Task: estimate the SevenNet-0 (machine-learned potential) result for GdNi4In (No. 216).
Answer: average volume per atom 15 Å^3/atom